Relaxed structures from a DFT study of the gas-phase ligand exchange Sc(CH3)2Cl + Al(CH3)3 → Sc(CH3)3 + Al(CH3)2Cl

They can include metastable forms and fragments. Learned potentials proposed many of the starting structures.

A free molecule (2 C, 1 Cl, 6 H and 1 Sc atoms, singlet), relaxed in ωB97X-D3(BJ):
10
pbc="F F F"
Sc 0.085 -0.144 0.818
C -0.394 1.818 0.04
H -1.422 1.84 -0.373
H -0.329 2.629 0.789
H 0.279 2.084 -0.798
C 0.322 -1.689 -0.678
H 1.35 -2.1 -0.684
H -0.352 -2.549 -0.498
H 0.113 -1.314 -1.697
Cl 0.349 -0.574 3.08

The reactants' complex (1 Al, 5 C, 1 Cl, 15 H and 1 Sc atoms, singlet), relaxed in ωB97X-D3(BJ):
23
pbc="F F F"
Sc -1.41 -0.96 0.281
C -0.21 -0.615 -1.587
H -0.384 -1.705 -1.721
H -1.139 -0.077 -1.882
H 0.515 -0.357 -2.373
C -3.098 0.379 0.252
H -3.819 0.092 -0.537
H -3.644 0.349 1.213
H -2.801 1.428 0.068
Cl -1.953 -3.176 0.656
Al 1.113 0.163 -0.133
C 1.166 2.102 -0.423
H 1.601 2.363 -1.403
H 0.158 2.553 -0.389
H 1.774 2.618 0.34
C 2.697 -0.99 -0.124
H 2.437 -2.048 0.058
H 3.417 -0.697 0.66
H 3.241 -0.953 -1.083
C 0.116 -0.135 1.707
H 0.972 0.315 2.233
H -0.753 0.489 2.012
H 0.004 -1.138 2.175

An intermediate (1 Al, 5 C, 1 Cl, 15 H and 1 Sc atoms, singlet), relaxed in ωB97X-D3(BJ):
23
pbc="F F F"
Sc -0.312 1.229 0.671
C -1.875 2.631 0.141
H -2.28 3.091 1.064
H -1.498 3.46 -0.488
H -2.728 2.17 -0.392
C 1.35 2.227 1.633
H 2.212 1.558 1.816
H 1.719 3.094 1.053
H 1.028 2.617 2.618
Cl -1.033 -0.857 1.716
Al -0.002 -1.631 -0.241
C -1.407 -2.551 -1.234
H -1.77 -3.441 -0.693
H -2.281 -1.899 -1.409
H -1.053 -2.896 -2.221
C 0.428 0.158 -1.207
H 1.297 0.789 -0.915
H 0.794 -0.389 -2.091
H -0.367 0.818 -1.617
C 1.68 -2.421 0.354
H 1.515 -3.316 0.978
H 2.272 -1.711 0.958
H 2.313 -2.732 -0.495
